Calculated properties

| Compound | Symmetry | Theory | Result | lab value |
|---|---|---|---|---|
| C14H12B2F8N2O2 | P21/c | r2SCAN+rVV10 | size of the O NMR quadrupolar coupling CQ 11.6 MHz; highest zero-field quadrupole resonance frequency of the O nuclei 3.40 MHz; electric field gradient Vzz at N -1.16 ×10²¹ V/m²; EFG asymmetry parameter η at the N site 0.46; size of the N NMR quadrupolar coupling CQ 0.571 MHz; highest zero-field quadrupole resonance frequency of the N nuclei 0.493 MHz | - |
| K3LaTe2O9 | P63/mmc, No. 194 | r2SCAN | average Bader volume of K 19.6 Å^3; average Bader volume of La 18.6 Å^3; average Bader volume of Te 8.8 Å^3; average Bader volume of O 16.3 Å^3 | - |
| Mg-Pt-In compound MgPt6In | P4/mmm, No. 123 | r2SCAN | mean Bader charge on magnesium atoms 1.66 e; mean Bader charge on platinum atoms -0.47 e; mean Bader charge on indium atoms 1.14 e | - |
| BaV(BF4)F6 | Pnma, No. 62 | r2SCAN | electron effective mass along b 27 m₀; electron m* (∥ a) 44 m₀ | - |
| AgHgBrF2 | P21/m | r2SCAN+rVV10 | hole effective mass along a direction 9° from [101] 1.5 m₀; hole effective mass along [010] 6.4 m₀; valence-band hole effective mass at an angle of 20° to a 13 m₀ | - |
| lanthanum gallium bromide LaGaBr4 | C2/m, No. 12 | r2SCAN+rVV10 | cell volume per atom 35.3 Å^3/atom | - |
| Li3In(BO3)2 | P21/c, No. 14 | r2SCAN | stiffness coefficient c11 198 GPa; stiffness coefficient c12 78.3 GPa; stiffness coefficient c13 52.1 GPa; stiffness coefficient c22 191 GPa; stiffness coefficient c23 49.7 GPa; stiffness coefficient c33 109 GPa | - |
| hollandite-type MnO2 | - | r2SCAN+U shifted to the HSE06 gap | long-wavelength index of refraction 2.45; high-frequency dielectric constant 5.99; index of refraction at 589 nm 2.61; birefringence in the long-wavelength limit 0.162; Δn at 589 nm 0.168; Abbe number 11 | MnO2 (phase not stated): refractive index = 2.4 |
| C10H17ON | P1, No. 1 | r2SCAN+SOC | valence-band spin-splitting energy 0.00 meV; spin-splitting energy ΔE (CB) 3 meV | - |
| Ir-Hf-In compound Ir2HfIn | I4/mmm, No. 139 | r2SCAN | E_form -0.76 eV atom⁻¹ | - |
| K3PS4 | Pnma, No. 62 | HSE06 | theoretical smallest direct band-gap energy Eg,dir 4.09 eV; bandgap calculated with spin–orbit coupling (SOC) 4.09 eV | - |
| ScMnSi2 | Pbam | r2SCAN | stiffness coefficient c44 90.9 GPa; stiffness coefficient c55 104 GPa; stiffness coefficient c66 91.2 GPa | - |
| calcium chromium oxide CaCrO4 | I41/amd, No. 141 | HSE06 | theoretical smallest direct band-gap energy Eg,dir 3.70 eV; bandgap calculated with spin–orbit coupling (SOC) 3.70 eV | - |
| Ca4Mg4O(PO4)4F3 | C2 | r2SCAN | m*_DOS (electrons) 13 m₀; conduction-band effective DOS at 300 K 1.2e+21 per cm³; spacing of the two lowest conduction bands in the spin channel of the CBM 4.62 eV; energy distance to the bottom of the conduction band of opposite spin 4.64 eV; hole effective mass 12 m₀; density of states effective mass of holes 14 m₀ | - |
| Au3SbS3 | R3c, No. 161 | r2SCAN | size of the S NMR quadrupolar coupling CQ 16.2 MHz; highest zero-field quadrupole resonance frequency of the S nuclei 8.55 MHz | - |
| YZrSb | I4/mmm | r2SCAN+rVV10 | mean Bader charge on yttrium atoms 1.49 e; mean Bader charge on zirconium atoms 0.56 e; mean Bader charge on antimony atoms -2.04 e | - |
| Na6PbBr8 | Fm-3m | r2SCAN+rVV10 | electric field gradient Vzz at Na 0.082 ×10²¹ V/m²; EFG asymmetry parameter η at the Na site 0.78; size of the Na NMR quadrupolar coupling CQ 0.206 MHz; highest zero-field quadrupole resonance frequency of the Na nuclei 0.113 MHz; electric field gradient Vzz at Pb 0.00 ×10²¹ V/m² | - |
| zirconium vanadium silicide Zr5V5Si6 | Amm2, No. 38 | r2SCAN | cell volume per atom 15.9 Å^3/atom | - |
| Na2Co(CO3)2 | P-1, No. 2 | r2SCAN+U shifted to the HSE06 gap | threshold energy for direct absorption of 1 per micrometer 4.99 eV; theoretical excess of the optical onset over the energy gap 0.27 eV; threshold energy for direct absorption of 10 per micrometer 6.60 eV; direct contribution to the absorption coefficient at 589 nm 0.00 per μm; ideal solar cell efficiency for a 0.5 μm thick absorber with direct absorption only 0.0 % | - |
| potassium lanthanum bismuth sulfide K3La2BiS6 | C2/m, No. 12 | r2SCAN+rVV10 | electron mass 5° off the ab-plane normal 0.71 m₀; me* at 5° from a 1.1 m₀; electron effective mass along b 1.1 m₀ | - |
| magnesium tantalum molybdenum oxide MgTaMoO6 | P42nm, No. 102 | r2SCAN+U | average Bader volume of Mg 4.7 Å^3; average Bader volume of Ta 9.0 Å^3; average Bader volume of Mo 9.4 Å^3; average Bader volume of O 13.0 Å^3 | - |
| tungsten ruthenium aluminum boride W2Ru5AlB2 | P4/mbm, No. 127 | r2SCAN | bare conduction-electron plasma energy Ep 3.30 eV; lowest unscreened intraband plasma energy over electric-field directions 1.52 eV; lowest plasmon excitation energy 9.91 eV; total solar absorptance of an opaque surface 45 %; fraction of daylight transmitted by a 10-nm-thick film 15 %; spectral extent of optical hyperbolicity 0.00 eV | - |
| Mg3Au4Al2 | C2/m | r2SCAN | stiffness coefficient c11 152 GPa; stiffness coefficient c12 72.9 GPa; stiffness coefficient c13 55.6 GPa; stiffness coefficient c22 153 GPa; stiffness coefficient c23 52.5 GPa; stiffness coefficient c33 172 GPa | - |
| C20H16Br2Fe2 | P21/c, No. 14 | r2SCAN+rVV10 | E_hull 239 meV atom⁻¹; E_coh 5.05 eV atom⁻¹; mass per unit volume 2.12 g/cm³ | - |